Calculations on As on Si's site next to interstitial F in diamond cubic Si [Fd-3m] (charge +1, spin 1/2, about Cs symmetry, nucleus: Si with 4 Si at 2.35 to 2.36 Å, 4.4 Å from the atom with the most spin) with DD-PBE0 on HSE06 geometries (remark: this charge is never the stable one; probably depends on the cell's size; the isotropic part lacks core polarization) yield a Si-29 contact hyperfine constant of -24.6 MHz and an A_dip(²⁹Si) (A∥ = A_iso + 2A_dip) of -0.17 MHz.